Simulation summary

Q: What does a learned potential, which relaxed it where DFT didn't give for Ba3CrTe5 [P63/mcm]?
A: The volume, as a learned potential alone relaxes it is 32.48 Å³ per atom, the formation energy, as a learned potential alone relaxes it is -1.442 eV per atom and the energy above rivals, as a learned potential alone relaxes it is 53 meV per atom.